First-principles data

DFT (r2SCAN) run on Mg3O8Sn2Zn (space group Imm2), V_Sn[0], simulation box of 28 atoms finished: average outward breathing displacement of the defect's nearest neighbours = 0.194 Å, largest displacement of a host atom = 0.241 Å
GFN1-xTB (tight binding) run on ordered Sn0.125Ge0.125Si0.75 (space group Pmm2) finished: calculated highest occupied to lowest unoccupied eigenvalue gap = 0.154 eV
r2SCAN+D3(BJ)-ATM run on Sc2InGaN4 (space group R3m) finished: calculated largest energy gap near the Fermi level = 1.416 eV, calculated highest occupied to lowest unoccupied eigenvalue gap = 1.416 eV
DFT-PBEsol run on AuIn2Yb(001) surface (space group Cmcm), slab thickness = 7.5 Å (remark: doubtful) finished: density of states N(E) averaged over approximately EF ± 0.2 eV = 1.696 states/eV per atom
DFT (LDA) run on rutile VO2 (space group P42/mnm) (remark: doubtful: it includes the strain energy of another functional's geometry) finished: formation enthalpy = -2.75 eV per atom [observed: formation enthalpy -713 kJ/mol (tetragonal)]
PET-OMat-S (machine-learned potential) run on AuCo2Hf2 (space group P4/mbm) finished: G_VRH = 52.03 GPa, isotropic Young's modulus in the Voigt–Reuss–Hill (VRH) scheme = 140.7 GPa, elastic stiffness coefficient c11 = 219.3 GPa, elastic stiffness coefficient c12 = 124.1 GPa, elastic stiffness coefficient c13 = 137.6 GPa, elastic stiffness coefficient c33 = 192.7 GPa
DFT (r2SCAN) run on Co4Fe5 (space group I4/mmm) finished: frequency of the lowest Γ-point optical mode (negative values denote imaginary frequencies) = 144.7 cm-1
r2SCAN+SOC run on Sc2TiNbGe2 (space group P-4m2), Ta substituting for Sc, 1 in 8 finished: density of states N(E) averaged over approximately EF ± 0.4 eV = 0.662 states/eV per atom